Calculated properties

Task: estimate the r2SCAN result for cubic YPd<sub>3</sub>S<sub>4</sub> (space group Pm-3n).
Answer: spread of the superconducting gap over the Fermi surface in r2SCAN 39 %, coherence length without defects in r2SCAN 105 nm, London penetration depth without defects in r2SCAN 98 nm, product of λ and the phonons' mean square energy in r2SCAN 242 meV² and logarithmic mean energy of the phonons that couple 13.2 meV

Task: estimate the r2SCAN result for double perovskite NaLa<sub>2</sub>IrO<sub>6</sub>.
Answer: calculated band gap 0.44 eV